Computed values

At the LAK on r²SCAN geometries level, an H atom (nearest O at 0.995 and 2.49 Å; its O has Zn at 1.89 Å (which has 4 O), Ga at 2.03 Å (5 O), Ga at 2.29 Å (5 O)) at interstitial H (charge 0; as a hydroxyl; nearest metals Ga at 2.1 Å, Ga at 2.4 Å, Zn at 2.4 Å, Ga at 2.6 Å and Ga at 3.3 Å) in amorphous 1:4:1 indium-gallium-zinc oxide (remark: a learned potential made the glass; it may ionize in a larger cell; this form is never the stable one in HSE06) shows a s contribution to the local spin moment in the PAW sphere of -0.003 electrons.
According to LAK on r²SCAN geometries, an O atom (neighbours Zn at 1.91 Å (which has 4 O), Zn at 1.97 Å (4 O), Zn at 2.01 Å (5 O), In at 2.30 Å (6 O); 2.37 Å from the defect) with the most spin in its sphere at interstitial H (charge 0; as H on metal; nearest metals Zn at 1.6 Å, Zn at 1.8 Å, Zn at 2.4 Å, Zn at 3.2 Å and Zn at 3.3 Å) in amorphous 5:1:6 indium-gallium-zinc oxide (remark: a learned potential made the glass; the structure isn't a minimum in HSE06; this form is never the stable one in HSE06) has a s contribution to the local spin moment in the PAW sphere of 0.005 electrons and a l = 1 projected spin population in the atom's PAW augmentation sphere of 0.213 electrons.
According to HSE06 on r²SCAN geometries, a Zn atom (neighbours O at 1.88, 1.95, 1.97 and 2.08 Å; nearest metal Zn at 2.70 Å; 4.21 Å from the defect) at interstitial H (charge 0; as H on metal; nearest metals Zn at 1.8 Å, Zn at 1.8 Å, Zn at 2.6 Å, Zn at 2.7 Å and Zn at 3.1 Å) in amorphous gallium-zinc oxide (1:5 Ga:Zn) (remark: a learned potential made the glass; the structure isn't a minimum in HSE06; this form is never the stable one in HSE06) has a s contribution to the local spin moment in the PAW sphere of -0.002 electrons, a l = 1 projected spin population in the atom's PAW augmentation sphere of 0.001 electrons and a d-projected spin population within the atomic PAW sphere of 0.007 electrons.
At the r²SCAN level, an In atom (neighbours O at 2.06, 2.08, 2.16, 2.16 and 2.23 Å; nearest metal In at 3.21 Å; 4.41 Å from the defect) at an O vacancy (charge +1; the missing O was bonded to 1 In and 2 Zn; nearest metals Zn at 2.0 Å, In at 2.2 Å, Zn at 2.9 Å, Ga at 3.1 Å and Ga at 3.3 Å) in amorphous InGaZnO4 of low density (5.24 g/cm³) (remark: a learned potential made the glass; it may ionize in a larger cell; this form is never the stable one in HSE06) shows a s contribution to the local spin moment in the PAW sphere of 0.008 electrons, a l = 1 projected spin population in the atom's PAW augmentation sphere of 0.000 electrons and a d-projected spin population within the atomic PAW sphere of 0.000 electrons.
According to LAK on r²SCAN geometries, a Zn atom (neighbours O at 1.89, 1.93, 1.97 and 2.03 Å; nearest metal Zn at 2.96 Å; 5.11 Å from the defect) at an O vacancy holding one H (charge 0; as H on metal; the missing O was bonded to 2 Ga and 1 Zn; nearest metals Ga at 1.9 Å, Ga at 1.9 Å, Zn at 2.0 Å, Ga at 3.6 Å and Ga at 3.6 Å) in amorphous gallium-zinc oxide (1:1 Ga:Zn) (remark: a learned potential made the glass; it may ionize in a larger cell; this form is never the stable one in HSE06) has a s contribution to the local spin moment in the PAW sphere of 0.003 electrons, a l = 1 projected spin population in the atom's PAW augmentation sphere of 0.004 electrons and a d-projected spin population within the atomic PAW sphere of 0.004 electrons.
According to HSE06 on r²SCAN geometries, an O atom (neighbours Zn at 1.99 Å (which has 4 O), In at 2.13 Å (4 O), In at 2.26 Å (6 O), In at 2.38 Å (5 O); 2.69 Å from the defect) at interstitial H (charge 0; as H on metal; nearest metals In at 1.9 Å, Ga at 2.5 Å, In at 3.0 Å, Zn at 3.2 Å and In at 3.3 Å) in amorphous 2:1:1 indium-gallium-zinc oxide (remark: a learned potential made the glass; the structure isn't a minimum in HSE06; this form is never the stable one in HSE06) has a s contribution to the local spin moment in the PAW sphere of 0.004 electrons and a l = 1 projected spin population in the atom's PAW augmentation sphere of 0.186 electrons.
According to HSE06 on r²SCAN geometries, a Ga atom (neighbours O at 1.82, 1.88 and 1.90 Å; H at 1.55 Å; nearest metal Ga at 2.96 Å; 1.55 Å from the defect) at an O vacancy holding one H (charge 0; as H on metal; the missing O was bonded to 3 Ga; nearest metals Ga at 1.7 Å, Ga at 1.8 Å, Ga at 2.0 Å, Ga at 3.2 Å and Ga at 3.5 Å) in amorphous gallium-zinc oxide (5:1 Ga:Zn) (remark: a learned potential made the glass; this form is never the stable one in HSE06) has a s contribution to the local spin moment in the PAW sphere of 0.007 electrons, a l = 1 projected spin population in the atom's PAW augmentation sphere of 0.016 electrons and a d-projected spin population within the atomic PAW sphere of 0.008 electrons.
At the HSE06 on r²SCAN geometries level, a Zn atom (neighbours O at 1.91, 1.97, 2.03, 2.09 and 2.47 Å; nearest metal In at 2.91 Å; 4.85 Å from the defect) at an O vacancy (charge +1; the missing O was bonded to 2 In and 1 Ga; nearest metals In at 1.7 Å, Ga at 1.8 Å, In at 2.5 Å, Ga at 2.9 Å and Zn at 3.0 Å) in amorphous In-Ga-Zn oxide (In:Ga:Zn = 2:3:1) (remark: a learned potential made the glass; this form is never the stable one in HSE06) shows a s contribution to the local spin moment in the PAW sphere of 0.003 electrons, a l = 1 projected spin population in the atom's PAW augmentation sphere of 0.003 electrons and a d-projected spin population within the atomic PAW sphere of 0.001 electrons.
At the LAK on r²SCAN geometries level, an In atom (neighbours O at 2.07, 2.08, 2.18, 2.19 and 2.23 Å; nearest metal Zn at 2.98 Å; 4.87 Å from the defect) at an O vacancy (charge +1; the missing O was bonded to 4 Zn; nearest metals Zn at 2.0 Å, Zn at 2.1 Å, Zn at 2.2 Å, Zn at 3.2 Å and Zn at 3.3 Å) in amorphous In-Ga-Zn oxide (In:Ga:Zn = 1:1:4) (remark: a learned potential made the glass; this form is never the stable one in HSE06) shows a s contribution to the local spin moment in the PAW sphere of 0.002 electrons, a l = 1 projected spin population in the atom's PAW augmentation sphere of 0.001 electrons and a d-projected spin population within the atomic PAW sphere of 0.001 electrons.
According to LAK on r²SCAN geometries, an O atom (neighbours Ga at 1.80 Å (which has 4 O), In at 2.12 Å (4 O), Zn at 2.17 Å (4 O), Zn at 2.32 Å (4 O); 2.92 Å from the defect) at an O vacancy (charge +1; the missing O was bonded to 1 In and 2 Zn; nearest metals Zn at 2.0 Å, Zn at 2.3 Å, In at 2.3 Å, Ga at 3.3 Å and Ga at 3.5 Å) in amorphous 1:1:2 indium-gallium-zinc oxide (remark: a learned potential made the glass; it may ionize in a larger cell; this form is never the stable one in HSE06) has a s contribution to the local spin moment in the PAW sphere of 0.006 electrons and a l = 1 projected spin population in the atom's PAW augmentation sphere of 0.050 electrons.
According to r²SCAN, a Ga atom (neighbours O at 1.84, 1.85, 1.86 and 2.03 Å; nearest metal Ga at 2.82 Å; 1.96 Å from the defect) at an O vacancy holding one H (charge 0; as H on metal; the missing O was bonded to 2 In, 1 Ga and 1 Zn; nearest metals Zn at 1.9 Å, Ga at 2.0 Å, In at 2.1 Å, In at 2.2 Å and Ga at 3.7 Å) in amorphous 3:1:2 indium-gallium-zinc oxide (remark: a learned potential made the glass; it may ionize in a larger cell; this form is never the stable one in HSE06) has a s contribution to the local spin moment in the PAW sphere of 0.006 electrons, a l = 1 projected spin population in the atom's PAW augmentation sphere of 0.008 electrons and a d-projected spin population within the atomic PAW sphere of 0.006 electrons.
According to LAK on r²SCAN geometries, an O atom (neighbours Zn at 1.93 Å (which has 3 O), Zn at 1.97 Å (4 O), Zn at 2.02 Å (4 O), Zn at 2.16 Å (4 O); 5.0 Å from the defect) at an O vacancy holding one H (charge 0; as H on metal; the missing O was bonded to 1 Ga and 3 Zn; nearest metals Ga at 1.8 Å, Zn at 2.0 Å, Zn at 2.0 Å, Zn at 2.6 Å and In at 3.3 Å) in amorphous 1:3:6 indium-gallium-zinc oxide (remark: a learned potential made the glass; this form is never the stable one in HSE06) has a s contribution to the local spin moment in the PAW sphere of 0.007 electrons and a l = 1 projected spin population in the atom's PAW augmentation sphere of 0.064 electrons.
At the r²SCAN level, an In atom (neighbours O at 2.14, 2.16, 2.19, 2.22, 2.26 and 2.27 Å; nearest metal In at 3.04 Å; 3.77 Å from the defect) at an O vacancy holding one H (charge 0; as H on metal; the missing O was bonded to 3 In; nearest metals In at 2.0 Å, In at 2.1 Å, In at 2.1 Å, Ga at 3.5 Å and In at 3.8 Å) in amorphous 3:1:1 indium-gallium-zinc oxide (remark: a learned potential made the glass; it may ionize in a larger cell; this form is never the stable one in HSE06) shows a s contribution to the local spin moment in the PAW sphere of 0.004 electrons, a l = 1 projected spin population in the atom's PAW augmentation sphere of 0.001 electrons and a d-projected spin population within the atomic PAW sphere of 0.001 electrons.
At the HSE06 on r²SCAN geometries level, an In atom (neighbours O at 2.04, 2.04, 2.05 and 2.06 Å; H at 2.10 Å; nearest metal Zn at 3.10 Å; 2.1 Å from the defect) at interstitial H (charge 0; as H on metal; nearest metals Zn at 1.7 Å, In at 2.1 Å, In at 3.0 Å, In at 3.1 Å and In at 3.2 Å) in amorphous indium-zinc oxide (5:1 In:Zn) (remark: a learned potential made the glass; the structure isn't a minimum in HSE06; this form is never the stable one in HSE06) shows a s contribution to the local spin moment in the PAW sphere of -0.009 electrons, a l = 1 projected spin population in the atom's PAW augmentation sphere of -0.007 electrons and a d-projected spin population within the atomic PAW sphere of 0.009 electrons.
According to r²SCAN, an In atom (neighbours O at 2.12, 2.18, 2.20, 2.20, 2.21 and 2.30 Å; nearest metal Zn at 3.11 Å; 6.17 Å from the defect) at an O vacancy holding one H (charge 0; as H on metal; the missing O was bonded to 1 In and 2 Ga; nearest metals Ga at 1.9 Å, In at 2.1 Å, Ga at 2.6 Å, Zn at 2.7 Å and In at 3.3 Å) in amorphous 1:2:1 indium-gallium-zinc oxide (remark: a learned potential made the glass; this form is never the stable one in HSE06) has a s contribution to the local spin moment in the PAW sphere of 0.002 electrons, a l = 1 projected spin population in the atom's PAW augmentation sphere of 0.001 electrons and a d-projected spin population within the atomic PAW sphere of 0.001 electrons.
At the HSE06 on r²SCAN geometries level, a Zn atom (neighbours O at 1.97, 1.97, 2.01 and 2.10 Å; nearest metal Ga at 3.11 Å; 3.7 Å from the defect) at an O vacancy holding one H (charge 0; as H on metal; the missing O was bonded to 2 Ga and 1 Zn; nearest metals Zn at 1.4 Å, Ga at 1.9 Å, Ga at 2.3 Å, Zn at 3.1 Å and Zn at 3.7 Å) in amorphous 1:3:2 indium-gallium-zinc oxide (remark: a learned potential made the glass; this form is never the stable one in HSE06) shows a s contribution to the local spin moment in the PAW sphere of 0.003 electrons, a l = 1 projected spin population in the atom's PAW augmentation sphere of 0.003 electrons and a d-projected spin population within the atomic PAW sphere of 0.002 electrons.
According to HSE06 on r²SCAN geometries, an In atom (neighbours O at 2.08, 2.12, 2.15, 2.20 and 2.23 Å; H at 2.22 Å; nearest metal Zn at 2.93 Å; 2.22 Å from the defect) at interstitial H (charge 0; as H on metal; nearest metals Zn at 1.7 Å, In at 2.2 Å, Zn at 2.3 Å, In at 2.6 Å and Zn at 2.9 Å) in amorphous In-Zn oxide (In:Zn = 1:1) (remark: a learned potential made the glass; the structure isn't a minimum in HSE06; this form is never the stable one in HSE06) has a s contribution to the local spin moment in the PAW sphere of -0.007 electrons, a l = 1 projected spin population in the atom's PAW augmentation sphere of -0.002 electrons and a d-projected spin population within the atomic PAW sphere of 0.009 electrons.
At the HSE06 on r²SCAN geometries level, a Ga atom (neighbours O at 1.88, 1.89, 1.97 and 2.02 Å; H at 1.68 Å; nearest metal Ga at 2.96 Å; 1.68 Å from the defect) at an O vacancy holding two H (charge +1; as two H on metals; the missing O was bonded to 1 In and 3 Ga; nearest metals Ga at 2.1 Å, Ga at 2.3 Å, In at 2.3 Å, Ga at 2.9 Å and In at 3.6 Å) in amorphous In-Ga oxide (In:Ga = 1:5) (remark: a learned potential made the glass; the structure isn't a minimum in HSE06; this form is never the stable one in HSE06) shows a s contribution to the local spin moment in the PAW sphere of 0.001 electrons, a l = 1 projected spin population in the atom's PAW augmentation sphere of 0.002 electrons and a d-projected spin population within the atomic PAW sphere of 0.000 electrons.
At the r²SCAN level, a Ga atom (neighbours O at 1.83, 1.84 and 1.91 Å; H at 1.58 Å; nearest metal Ga at 3.04 Å; 1.58 Å from the defect) at an O vacancy holding one H (charge 0; as H on metal; the missing O was bonded to 3 Ga; nearest metals Ga at 2.2 Å, Ga at 2.4 Å, Ga at 2.6 Å, Ga at 3.1 Å and Ga at 3.3 Å) in amorphous Ga2O3 (remark: a learned potential made the glass; this form is never the stable one in HSE06) shows a s contribution to the local spin moment in the PAW sphere of 0.001 electrons, a l = 1 projected spin population in the atom's PAW augmentation sphere of 0.008 electrons and a d-projected spin population within the atomic PAW sphere of 0.000 electrons.
At the HSE06 on r²SCAN geometries level, an O atom (neighbours Zn at 1.92 Å (which has 4 O), Zn at 1.93 Å (4 O), Zn at 1.94 Å (3 O), Zn at 2.11 Å (5 O); 5.51 Å from the defect) at an O vacancy (charge +1; the missing O was bonded to 3 In and 1 Zn; nearest metals In at 2.3 Å, In at 2.4 Å, Zn at 2.5 Å, In at 2.8 Å and Ga at 3.0 Å) in amorphous 2:1:3 indium-gallium-zinc oxide (remark: a learned potential made the glass; this form is never the stable one in HSE06) shows a s contribution to the local spin moment in the PAW sphere of 0.004 electrons and a l = 1 projected spin population in the atom's PAW augmentation sphere of 0.050 electrons.
According to LAK on r²SCAN geometries, an In atom (neighbours O at 2.07, 2.13, 2.14, 2.31, 2.40 and 2.44 Å; nearest metal In at 3.11 Å; 4.79 Å from the defect) at an O vacancy (charge +1; the missing O was bonded to 3 In; nearest metals In at 2.0 Å, In at 2.0 Å, In at 2.4 Å, Ga at 3.2 Å and In at 3.5 Å) in amorphous indium-gallium oxide (1:1 In:Ga) (remark: a learned potential made the glass; this form is never the stable one in HSE06) has a s contribution to the local spin moment in the PAW sphere of 0.004 electrons, a l = 1 projected spin population in the atom's PAW augmentation sphere of 0.003 electrons and a d-projected spin population within the atomic PAW sphere of 0.001 electrons.
At the LAK on r²SCAN geometries level, an H atom (neighbours In at 1.85 Å (which has 4 O), In at 1.88 Å (4 O); nearest O at 2.57 and 2.59 Å) at an O vacancy holding two H (charge +1; as two H on metals; the missing O was bonded to 3 In and 1 Zn; nearest metals In at 2.2 Å, In at 2.2 Å, In at 2.5 Å, Zn at 2.6 Å and In at 3.3 Å) in amorphous In-Zn oxide (In:Zn = 2:1) (remark: a learned potential made the glass; the structure isn't a minimum in HSE06; this form is never the stable one in HSE06) shows a s contribution to the local spin moment in the PAW sphere of 0.012 electrons.